DFT results

We ran rev-vdW-DF2 on Nb(CH3O)3(ads) → Nb(CH3O)2(ads) + CH3O(ads) on NbSi2(10-12) with Si termination (remark: the surface itself rearranges) and found that its Nb-O distance in the transition state (breaking bond) is 2.65 Å, its magnitude of the transition state's imaginary frequency (rigid slab) is 120 cm-1, its net Bader charge on the adsorbate in the transition state is -0.48 e and its zero-point correction to the forward barrier is -0.02 eV.